DFT results

| compound | system | method | remark | result |
|---|---|---|---|---|
| NH-decorated O vacancy near the interface of orthorhombic Hf0.5Zr0.5O2(100) on an amorphous Al2O3 layer | 0.0 Å from interface 1 on the amorphous Al2O3 side | r2SCAN | one site in one model; a lower structure may be missing; the passivant doesn't stay bonded at the defect; not checked against measurements | E_bind (>0 = bound) relative to free NH•, charge +2 before and after 1.83 eV; binding energy (positive if bound) relative to a free NH radical (Fermi level at the VBM of orthorhombic Hf0.5Zr0.5O2) 3.34 eV |
| regular Ge-Ge bond with added NH near the interface of nitrided GeO2 on Ge(001) | distance from interface 2 into the Ge: 1.1 Å | HISS | one site in one model; its rebonding leaves an atom further out short of a bond; a lower structure may be missing; a nearby site is lower; a lower state of another sort isn't counted; not checked against measurements | E_bind (>0 = bound) relative to free NH•, charge +1 before and after 3.66 eV |
| O vacancy with added NH near the interface of amorphous Al2O3 on amorphous SiO2 | 0.6 Å from interface 1 on the amorphous Al2O3 side | r2SCAN | one site in one model; not checked against measurements | E_bind (>0 = bound) relative to free NH•, charge +1 before and after 5.32 eV; E_bind (>0 = bound) relative to free NH•, charge 0 before and after 6.14 eV; binding energy E_B w.r.t. an isolated NH radical (E_F = (E_C + E_V)/2 in a-Al2O3, positive means bound) 6.14 eV; binding energy with respect to the gas-phase NH radical (positive when bound) for E_F at the conduction band edge of amorphous Al2O3 6.14 eV |
| regular C-C bond with added NH near the interface of SiO2 on the polar faces of 4H-SiC (model 4) | 1.1 Å from the SiO2/4H-SiC(0001) Si-face interface (interface 1), on the 4H-SiC side | r2SCAN | one site in one model; a lower structure may be missing; the defect moves or rebonds away from this site; its depth differs with its charge; not checked against measurements | binding energy (positive if bound) relative to a free NH radical (Fermi level at the VBM of 4H-SiC) 3.80 eV |
| an S vacancy with added NH near the interface of amorphous HfO2 on monolayer WS2 | 1.5 Å into the monolayer WS2 from interface 1 | r2SCAN+rVV10 | one site in one model; the passivant doesn't stay bonded at the defect; includes a wider rearrangement of the stack; not checked against measurements | E_bind (>0 = bound) relative to free NH•, charge 0 before and after 6.91 eV; binding energy (positive if bound) relative to a free NH radical (Fermi level at the VBM of monolayer WS2) 7.12 eV; binding energy (positive if bound) relative to a free NH radical (Fermi level at mid-gap of monolayer WS2) 6.91 eV; binding energy (positive if bound) relative to a free NH radical (Fermi level at the CBM of monolayer WS2) 6.54 eV |
| interfacial O-vacancy–NH complex at the monoclinic HfO2(001)/amorphous SiO2 interface | 2.0 Å from interface 1 on the amorphous SiO2 side | HISS | one site in one model; includes a wider rearrangement of the stack; not checked against measurements | binding energy (positive if bound) relative to a free NH radical (Fermi level at the VBM of monoclinic HfO2) 5.01 eV |
| V_S+NH defect near the interface of a-Al2O3 on single-layer MoS2 | z = 1.5 Å into the MoS2 monolayer, with z = 0 at interface 1 | HSE06+D3(BJ) | one site in one model; the passivant doesn't stay bonded at the defect; not checked against measurements | E_bind (>0 = bound) relative to free NH•, charge +1 before and after 6.67 eV; binding energy (positive if bound) relative to a free NH radical (Fermi level at the VBM of monolayer MoS2) 6.82 eV |